Calculated properties

With Boltzmann equation in r2SCAN, we obtain for Mg2Si (Fm-3m) a fractional contribution of intermode tunnelling to κ_ph at T = 300 K from the phonon Boltzmann equation in r2SCAN of 1.04 %, a κ_L,max/κ_L,min at 300 K (r2SCAN, BTE) of 1.00, a lowest directional κ_L at 300 K (r2SCAN, phonon BTE) of 12.44 W/m·K, an average phonon linewidth-to-frequency ratio at 300 K from the Boltzmann transport equation with r2SCAN of 1.39 % and an orientationally averaged κ_lat at 300 K from r2SCAN of 12.4 W/m·K. When it is measured, the thermal conductivity is 7.9 W/(m K) (298 K, lattice part).